Computed values

Q: What does r2SCAN+U give for Rb3LiMn2ScF11 (P4/nmm)?
A: The E_f is -3.29 eV atom⁻¹.